Ar at the Cu(111)/bcc Ta(110) coincidence interface, most open Cu site, substitutional, solute density 1 per 0.78 nm², matching ratio 14:10 surface cells, θ = 10.2°, Ta strain of 3.1% and -2.7%; r²SCAN (remark: not checked against measurements; an idealized interface, with no sites tried inside the Ta); segregation energy from a substitutional site in bulk Cu (negative if bound): -0.03 eV